crystal	space group	system	functional	E_strained − E_unstrained [meV atom⁻¹]	direction-averaged in-plane stress σip (positive for tension) [GPa]
BeZnS₂	P4̄m2	(001) biaxial strain, ε = -3%	r2SCAN	13.52	-4.276